formula & space group & system & theory & remark & result \\
\hline
ceria (CeO$_{2}$) & - & $\mathrm{Cd_{Ce}}$ & DFT-HSE06 & - & 300 K emission peak width (FWHM) for capture of a CBM electron by the +1 charge state 0.78 eV \\
monoclinic As$_{2}$Se$_{3}$ & P2$_{1}$/c, #14 & $\mathrm{Au_{As}}$, occupying 4e with 3 Se neighbours at an average 2.43 Å & DD-RSH-CAM & a lower state may be missing & 300 K emission peak width (FWHM) for capture of a CBM electron by the 0 charge state 0.27 eV \\
orthorhombic Si$_{2}$CN$_{4}$ & Aea2, #41 & $\mathrm{W_{i}}$ & DFT-HSE06 & a lower state may be missing; this method missed its lab check on levels & 300 K emission peak width (FWHM) for capture of a CBM electron by the +1 charge state 0.74 eV \\
zinc-blende ZnS & F-43m, #216 & $\mathrm{Si_{S}}$ & DD-RSH-CAM & - & PL band width W(300 K) for hole capture by the -1 state 0.40 eV \\
MgZnSe2 & P-4m2 & Fe on Mg's site, an ordered alloy & DFT-HSE06 & this method missed its lab check on levels & 300 K emission peak width (FWHM) for capture of a CBM electron by the +1 charge state 0.32 eV \\
tetragonal InAlP$_{2}$ & P-4m2, #115 & $\mathrm{W_{i}}$ & DD-RSH-CAM & a lower state may be missing; this method missed its lab check on levels & PL band width W(300 K) for hole capture by the 0 state 0.24 eV \\
3R-MoS2 & R3m & Mn on Mo's site & DFT-HSE06 & this method missed its lab check on levels & 300 K emission peak width (FWHM) for capture of a CBM electron by the 0 charge state 0.19 eV \\
cubic GaAl$_{3}$P$_{4}$ & P-43m, #215 & $\mathrm{C_{Ga}}$, chemically ordered alloy & DD-RSH-CAM & a charge may not be stable; this method missed its lab check on levels & PL band width W(300 K) for hole capture by the 0 state 0.25 eV \\
CdTe & - & $\mathrm{Sb_{Cd}}$ & DD-RSH-CAM & a lower state may be missing & PL band width W(300 K) for hole capture by the 0 state 0.42 eV \\
cubic Dy$_{2}$O$_{3}$ & Ia-3, #206 & $\mathrm{Ce_{Dy}}$, Wyckoff 8a site, 6-fold coordinated by O, mean neighbour distance 2.28 Å & DD-RSH-CAM & not checked against measurements & PL band width W(300 K) for hole capture by the 0 state 0.78 eV \\
cubic Mg$_{3}$CdTe$_{4}$ & P-43m, #215 & $\mathrm{Hf_{Mg}}$, chemically ordered alloy & DFT-HSE06 & - & PL band width W(300 K) for hole capture by the +1 state 0.29 eV \\